Computed values

We ran scalar-relativistic r2SCAN on a neutral Tc atom interacting with a neutral Cd atom in vacuum (lowest electronic state found, the interaction energy over the bare nuclei's repulsion) (remark: not checked against measurements) and found that its screening function χ at an internuclear separation of 0.35 Å is 0.0969, its screening function χ at an internuclear separation of 0.4 Å is 0.0759, its screening function χ at an internuclear separation of 0.45 Å is 0.0609, its screening function χ at an internuclear separation of 0.5 Å is 0.0499, its screening function χ at an internuclear separation of 0.6 Å is 0.0344 and its screening function χ at an internuclear separation of 0.7 Å is 0.0233.
When a silicon–nitrogen divacancy in β-Si3N4 (P6_3/m, hexagonal) (charge -1, on the N site with 3 Si at 1.73 Å and the N site with 3 Si at 1.73 to 1.74 Å, atom: N with 2 Si at 1.63 Å, 1.8 Å from the defect) is calculated with r2SCAN ΔSCF (remark: such values missed their lab check), the N 1s core-level shift relative to the same site in the perfect crystal is -3.04 eV, the N 1s core-level binding energy shift relative to the average over N sites in the perfect crystal is -2.94 eV, the initial-state contribution to the N 1s core-level shift relative to the same site in the perfect crystal is -2.83 eV and the ΔE_B(N 1s) due to final-state effects (vs. the same site in the pristine host) is -0.21 eV.
We ran HSE06 on r2SCAN geometries on an O atom (bonded to 4 In; 3.89 Å from the defect) at an O vacancy (charge +2; the missing O was bonded to 3 In; nearest metals In at 2.3 Å, In at 2.4 Å, In at 2.5 Å, In at 2.8 Å and Ga at 3.7 Å) in amorphous oxide of In and Ga in the atomic ratio 3:1 (remark: such values missed their lab check; a learned potential made the glass; the sign means little, as η is near 1) and found that its C_Q(¹⁷O) is -2.14 MHz.
When cyclo-C(CH2CH3)(Si)CHCHCHCH_ads at the Ni/Si-terminated NiSi(111) surface is calculated with optB88-vdW//rev-vdW-DF2 (remark: the same calculation in rev-vdW-DF2 missed its lab check), the formation energy relative to CH4(g), SiH4(g) and H2(g) is 5.38 eV.
When polar orthorhombic HfO2 (space group Pca2_1) with 12.5% of the cations replaced by La and 6.25% by W (stress-free, one quasi-random Hf26La4W2O64 cell, uniform polarization reversal with oxygen crossing the cation planes, through Pbcm) is calculated with HSE06 on r2SCAN+rVV10 geometries (remark: not checked against measurements), the polarization switching barrier is 190.9 meV per formula unit.
We ran r2SCAN on r2SCAN+rVV10 geometries on a free-standing (011) film of 8 cation layers cut from polar orthorhombic (Pca21) HfO2 (polar axis c, at +1.5% biaxial strain, bare) (remark: not checked against measurements) and found that its total energy of the uncleaved crystal at matching strain relative to that of undeformed monoclinic bulk (space group P21/c) is 73.6 meV per cation.
When an O atom (of a hydroxyl; neighbours Ga at 1.89 Å (which has 4 O), Zn at 2.01 Å (5 O); H at 0.971 Å; 0.97 Å from the defect) at interstitial H (charge +1; as a hydroxyl; nearest metals Zn at 2.2 Å, Ga at 2.4 Å, In at 2.7 Å, Ga at 2.8 Å and In at 2.9 Å) in InGaZnO4 with an amorphous structure is calculated with LAK with a full core hole on r2SCAN geometries (remark: such values missed their lab check; a learned potential made the glass), the O K-edge absorption onset shift relative to the same atom without the defect is 1.58 eV and the O K-edge absorption centroid shift relative to the same atom without the defect is 0.58 eV.
We ran ωB97M-V//ωB97X-D3(BJ) on the gas-phase dissociation HfEtCl3 → HfEtCl2 + Cl (remark: not checked against measurements) and found that its bond dissociation energy at 0 K is 5.46 eV.
We ran r²SCAN on an O atom (bonded to 1 In and 3 Zn; 2.81 Å from the defect) at an O vacancy holding one H (charge +1; as H on metal; the missing O was bonded to 2 In and 2 Zn; nearest metals Zn at 2.0 Å, Zn at 2.1 Å, In at 2.1 Å, In at 2.4 Å and Zn at 3.4 Å) in amorphous oxide of In and Zn in the atomic ratio 1:2 (remark: such values missed their lab check; a learned potential made the glass) and found that its C_Q(¹⁷O) is -2.43 MHz and its quadrupole asymmetry parameter η is 0.84.
We ran ωB97X-D3(BJ) on the gas-phase oxidative addition Ir(MeCp) + CH4 → IrH(MeCp)(CH3) and found that its Hirshfeld charge of Ir in the first reactant is 0.03 e, its bond distance d(C–H) (reactant 2, reacting bond) is 1.10 Å, its Mayer's bond order for the reacting carbon-hydrogen bond in the second-listed reactant is 1.00 and its Hirshfeld charge on C in the second reactant is -0.17 e.
When Sr on Si's site in GeSi3 (P-4m2) (an ordered alloy, on the 2g site with 2 Si + 2 Ge neighbours at a mean 2.38 Å) is calculated with HSE, the distance between Sr and its nearest neighbor Si in the -2 charge state is 2.89 Å and the distance of the Sr atom from the lattice site, charge -2 is 1.03 Å.
When an As DB (AsGaIn back-bonded) near Al2O3/In0.5Ga0.5As(001) with As termination (1.4 Å into the In0.5Ga0.5As from interface 2, the lower As-terminated (001) face of In0.5Ga0.5As against Al2O3, total charge 0, reaction: among the atoms of As• + HF, a step that breaks As-H and forms As-H) is calculated with r2SCAN+rVV10 (remark: one path at one site in one model; the products have a lower arrangement; not checked against measurements), the FS energy referenced to the separated reactants, neutral dangling bond and gas-phase HF is -1.73 eV.
We ran r²SCAN on Zn on Sc's site in Al3Sc (Pm-3m) and found that its defect relaxation volume (216-site supercell) is -1.3 Å3, its nearest defect atom–Al distance is 2.84 Å and its QTAIM charge of the Zn defect atom is -0.32 e.
When F at a substitutional site in cubic diamond (C) (charge -2, spin 1/2, about Cs symmetry, nucleus: C with 3 C at 1.46 to 1.48 Å, with the most spin) is calculated with PBEsol on HSE06 geometries, the carbon-13 contact hyperfine coupling is 107 MHz, the ¹³C anisotropic hyperfine parameter b (A∥ = a + 2b) is 49.6 MHz and the site spin magnetisation (Voronoi-cell integration) is 0.414 electrons.
When Ir on Si's site in diamond cubic Si (Fd-3m) (charge +1, no free-carrier scattering, 1e20 defects/cm³) is calculated with PBEsol (partly with r2SCAN force constants) + T-matrix and Boltzmann transport (remark: the same calculation in r2SCAN missed its lab check on dopants that give free carriers; from a small supercell, whose images affect the defect strongly), the lattice thermal conductivity at 300 K with a boundary scattering length of 20 nm is 11.5 W/m·K, the lattice thermal conductivity at 300 K with a boundary scattering length of 100 nm is 20.6 W/m·K and the lattice thermal conductivity at 300 K with a boundary scattering length of 1000 nm is 29.1 W/m·K.
We ran LAK on r2SCAN geometries on P6_3mc ZnO with a substitutional Hf_Zn concentration of 8.8×10²⁰ cm⁻³ (2.08% of Zn sites) (periodic array of neutral dopants, at the undoped r2SCAN lattice, no spin-orbit coupling) (remark: not checked against measurements) and found that its Fermi energy referenced to the CBM (RBA, dopant-free host, same electron density) is 1.437 eV and its g(E_F) of the undoped host in the rigid-band model at equal electron concentration is 2.6e+21 per eV per cm³.
We ran PBE0-D3(BJ)/SMD//B3LYP-D4 on the aqueous cleavage of the Ge-O bond of GeCl3-OGeH3 (a cluster model of GeO2) by H2O2 (keeping its O-O bond) (3 further explicit waters, etchant at 1 mol/L, associative path) (remark: this method missed its lab check) and found that its Gibbs free energy barrier at 25 °C (largest rise from the reactants or any preceding minimum) is 59.3 kJ mol⁻¹ and its lg(k/s⁻¹) per bond from Eyring theory at 25 °C and c(etchant) = 1 mol/L is 2.4.
When tetragonal (P42/nmc) Hf0.5Zr0.5O2 with Se on 3.12% of the anion sites (stress-free, one quasi-random Hf16Zr16O62Se2 cell) is calculated with r2SCAN+rVV10 (remark: the tetragonal cell is distorted, and is tetragonal only on average), the volume per cation is 34.72 Å3.
When the reaction [C2H3O2]* + Mo(NMe2)4 → NMe2* + [C2H3O2]Mo(NMe2)3 (Mo(NMe2)4 = tetrakis(dimethylamido)molybdenum) at a full inhibitor layer of acetic acid (bound by AcOH + OH* → C2H3O2* + H2O; 3.4 per nm²), less one molecule per cell, on a-SiO2 with an OH site density of 4.1 sites/nm² (1.45 nm² cell, gas at 10 Pa) is calculated with transition-state theory on r2SCAN+rVV10 (remark: not checked against measurements; from a constrained structure, not a true saddle; one patch of a glass that a learned potential made; the slab has a lower form; with estimated vibrations), the log10 of the prefactor of the reaction from the adsorbed state in s⁻¹ at 250 °C is 13.1 and the log10 of the forward rate constant from the adsorbed state (s⁻¹) at 250 °C is 5.8.
When a short-circuited RhAl(110)/Hf0.5Zr0.5O2(001)/RhAl(110) capacitor with a ferroelectric Pca2_1 film (8 cation planes thick, ordered alloy, CsCl-type RhAl strained to fit the film, abrupt single-domain model, polarization counted from cubic fluorite, at the interface that the polarization points toward) is calculated with r2SCAN+rVV10 (remark: not checked against measurements), the d(outermost film cations–first electrode plane) is 2.54 Å, the electrode rumpling (first atomic layer) is 0.44 Å, the σ_Bader (electrode half next to the interface) is -0.67 e/nm², the mean Bader charge q_Bader of the film's outermost O is -1.35 e and the height of the film's outermost O atom relative to its last cation plane is 0.67 Å.
When a surface Si atom (bonded to 3 Si and 4 Ti, and to Al of the adsorbate; 0.4 Å below the adsorbate-free surface's top heavy atom) beside intact adsorbed AlCl3 on bare C54-TiSi2(001) (coverage 0.64 per nm²) is calculated with PBEsol ΔSCF on r2SCAN+rVV10 geometries (remark: its lab check passed, but had no case like this; the thin slab distorts; the surface is metastable, as it has a lower form; at best metastable, as a reacted form is lower; a bond of the surface opens), the BE(Si 2p3/2) relative to the Fermi edge with single-line experimental calibration is 99.14 eV and the E_B(Si 2p3/2) − E_B(substrate Si 2p3/2) is -0.02 eV.
When the reaction Si-C + NH3 → Si-NH2 + H-C of one molecule with one Si-C bond in hydrogenated amorphous SiC with 42 atomic percent hydrogen (simulated as Si40C44H60) (at one 1.92 Å bond picked for a low transition state, with the attacked Si bonded to 1 H and 3 C, and the leaving C to 4 Si at angles of 82°, 110° and 130° to the bond, before the molecule comes) is calculated with r2SCAN+rVV10 (remark: the glass is a bond-switching model), the net Bader charge of the silicon atom under attack is 2.71 e and the Bader charge on the leaving C atom is -2.68 e.
When a vacancy of Si in zinc-blende SiGe (F-43m) (an ordered alloy, charge -2, spin 1, about C3v symmetry, nucleus: Si with 4 Ge at 2.40 to 2.44 Å, 2.44 Å from the atom with the most spin, mean of 6 alike) is calculated with HSE (remark: the ground state is unsure; the isotropic part lacks core polarization), the Fermi-contact hyperfine coupling a for silicon-29 is -15.4 MHz and the ²⁹Si anisotropic hyperfine parameter b (with A∥ = a + 2b) is -3.09 MHz.
We ran rev-vdW-DF2 with HSE06 band edges on a Cl atom occupying a F lattice site in rutile MgF2 (P4_2/mnm, tetragonal) (with the pure elements as reservoirs) (remark: not checked against measurements) and found that its formation energy with the Fermi level at midgap is 3.86 eV and its thermodynamically stable charge state at E_F = E_VBM + E_g/2 is 0.00 e.
When an O atom (neighbours Ga at 1.84 Å (which has 4 O), Ga at 1.89 Å (4 O), In at 2.17 Å (5 O); 2.66 Å from the defect) at an O vacancy (charge 0; the missing O was bonded to 3 Ga; nearest metals Ga at 1.6 Å, Ga at 1.6 Å, Ga at 2.4 Å, Ga at 3.2 Å and Zn at 3.4 Å) in amorphous In-Ga-Zn oxide (In:Ga:Zn = 1:2:1) (1 eV broadening, energy scale calibrated to ZnO's measured peak) is calculated with r2SCAN with half a core hole (remark: not checked against measurements; a learned potential made the glass), the peak absorption cross section at the oxygen K edge (1st peak out of 5) is 0.97 Mb, the oxygen K-edge photoabsorption cross section at peak 2 of 5 is 0.84 Mb, the O K-edge absorption cross section at the 3rd of 5 peaks is 0.98 Mb, the photoabsorption cross-section σ at O K-edge peak 4 of 5 is 0.94 Mb and the photoabsorption cross-section σ at O K-edge peak 5 of 5 is 0.45 Mb.
We ran GGA-PBEsol on w-AlN:In with In at 16.7% of cation sites ((0001) film at -2% biaxial strain, one quasi-random Al40In8N48 cell, single domain) (remark: not checked against measurements) and found that its elastic stiffness C11 is 370 GPa, its elastic stiffness C12 is 156 GPa, its elastic stiffness C13 is 109 GPa, its elastic stiffness C33 is 387 GPa and its elastic stiffness C44 is 88 GPa.
When the HfI3···SiI(NH2)3 product complex formed from HfI4 and Si(NH2)3 in the gas phase (doublet; second reactant: a molecular model of a K centre, which is a threefold Si with an unpaired electron; surface modeled: silicon nitride) is calculated with ωB97X-D3(BJ), the S_rel (298 K, 1 bar, separated reactants as zero) is -190.5 J/(mol K), the length of the additional Hf-N bond between the two reactants is 2.37 Å, the Hf–N Mayer BO (additional inter-reactant bond) is 0.41, the Hirshfeld charge of the first reactant fragment is -0.39 e and the spin density summed over the first reactant's atoms is 0.89.
We ran binary-encounter-Bethe (BEB) theory on Hartree-Fock orbitals with an ωB97M-V threshold on gaseous InH(OEt) (name: ethoxohydridoindium) (remark: not checked against measurements) and found that its 50 eV total electron ionisation (EI) cross-section is 10.5 Å², its 70 eV total electron ionisation (EI) cross-section is 11.3 Å², its 100 eV total electron ionisation (EI) cross-section is 11.2 Å², its 200 eV total electron ionisation (EI) cross-section is 9.21 Å², its 500 eV total electron ionisation (EI) cross-section is 5.63 Å² and its 1000 eV total electron ionisation (EI) cross-section is 3.48 Å².
We ran LAK on r2SCAN geometries on an O atom (bonded to 2 In and 1 Ga; 2.92 Å from the defect) at an O vacancy holding one H (charge -1; as H on metal; the missing O was bonded to 3 In and 1 Zn; nearest metals In at 1.7 Å, In at 2.1 Å, In at 2.5 Å, In at 2.7 Å and Zn at 3.7 Å) in amorphous phase of In-Ga-Zn-O with 3:1:2 cation stoichiometry (remark: such values missed their lab check; a learned potential made the glass; it may ionize in a larger cell; metals trap two of the electrons, and in HSE06 such forms are almost never as stable as charge +1) and found that its C_Q(¹⁷O) is 4.72 MHz.
We ran r2SCAN+rVV10 on dicarbonyl(methylcyclopentadienyl)(nitrosyl)molybdenum adsorbed on AlN(0001), with NH2 on three in four of the top Al atoms and NH3 on the rest (1.00 nm² cell) (remark: the polar slab has an unscreened field) and found that its change in the cell's dipole moment on adsorption (positive if its positive end points outward) is 0.04 e Å, its zero-point vibrational energy correction to E_ads is 0.01 eV and its entropy change upon adsorption within the harmonic approximation, T = 250 °C, p = 1 bar is -188 J/(mol K).
When the Mo_Te–V_Te complex with the vacancy across the layer in free-standing monolayer 2H-MoTe2 is calculated with rev-vdW-DF2 (remark: such values missed their lab check), the acceptor ionization energy (0/-) is 1.02 eV, the (0/-) thermodynamic transition level below the conduction band edge is 0.08 eV and the (0/-1) charge transition level relative to the vacuum level is -4.06 eV.
We ran ωB97X-D3(BJ) on the transition state of the gas-phase ligand exchange BCl3 + Al(N(CH3)2)3 → BCl2N(CH3)2 + Al(N(CH3)2)2Cl (singlet path, step 2 of 2) and found that its boron–chlorine distance for the bond that the reaction cleaves is 2.31 Å, its B–Cl Mayer BO (bond cleaved in the reaction) is 0.45, its aluminum–nitrogen distance for the bond that the reaction cleaves is 2.04 Å, its Al–N Mayer BO (bond cleaved in the reaction) is 0.54, its separation of the boron and nitrogen atoms between which the reaction forms a bond is 1.52 Å and its bond order (Mayer) of the B–N bond formed on going from reactants to products is 0.98.